Simulation summary

formula, symmetry, system, theory, result
BaCo2Si, P63/mmc, -, HISS, average DOS within approximately ±0.2 eV of the Fermi level 0.246 states/eV per atom; near-EF spin polarization 11.29 %; highest spin moment of any atom 1.947 μB
TaMo3S7Se, #156, -, PBEsol+DMFT, highest long-lived on-site d-electron moment in the paramagnetic (PM) phase 0.038 μB; maximum equal-time d-shell moment 1.741 μB; mass enhancement m*/m 1.006
Pt7Ni, #225, AFM stacking of FM (001) layers, r2SCAN, net spin moment 0.0 μ_B/atom
C26H10N4Se4, #2, -, r²SCAN+D3(BJ), calculated minimum direct energy gap 0.456 eV
KRbCd2Sb2Cl12, #5, -, PBEsol, formation energy per atom -1.2 eV per atom
Ti2Ir2Co2CdGa, #115, in the Ti2Ir2Co2ZnGa lattice, r²SCAN+rVV10, net spin moment 0.2 μ_B/atom
Nb2TiVO8, #65, -, PET-OMat-S (machine-learned potential), polycrystalline shear modulus in the Voigt-Reuss-Hill approximation 78.52 GPa; VRH-averaged elastic modulus E 206.9 GPa; Hill-averaged Poisson ratio 0.318; vL (polycrystal) 7.720 km/s; S-wave velocity of the polycrystalline material 3.992 km/s; ΘD (elastic) 588.0 K
Cu2CdGeS2Te2, #42, -, PET-OMat-S (machine-learned potential), volume per atom 25 Å^3/atom